{"formula": "Mn2RbTe4", "sg": "P2/m, No. 10", "xc": "r²SCAN", "theoretical E_g [eV]": 0.00}